Computed values

IrLa3Si2 (Pnma) was studied in r2SCAN, where its shear modulus of elasticity equals 27.5 GPa, its elastic modulus (E) equals 71.8 GPa, its Poisson ratio (ν) equals 0.31, its crystallographic density Dx equals 7.04 g/cm³, its incompressibility K equals 59.9 GPa and its universal anisotropy index A^U equals 0.73.
Within r2SCAN+rVV10, Bi3S2Se2 (C2/m) is found to have a shear modulus of elasticity of 7.9 GPa, an elastic modulus (E) of 22.0 GPa, a Poisson ratio (ν) of 0.40, a crystallographic density Dx of 6.87 g/cm³, an incompressibility K of 31.5 GPa and a universal anisotropy index A^U of 2.3.
Within r2SCAN, Ba2GeIrPt (P4/nmm) is found to have a shear modulus of elasticity of 20.9 GPa, an elastic modulus (E) of 55.4 GPa, a Poisson ratio (ν) of 0.32, a crystallographic density Dx of 8.49 g/cm³, an incompressibility K of 49.5 GPa and a universal anisotropy index A^U of 2.7.
Pb3S4Sb2Te2 (R-3m) was studied in r2SCAN+rVV10, where its shear modulus of elasticity equals 24.9 GPa, its elastic modulus (E) equals 61.9 GPa, its Poisson ratio (ν) equals 0.24, its crystallographic density Dx equals 6.75 g/cm³, its incompressibility K equals 39.0 GPa and its universal anisotropy index A^U equals 1.2.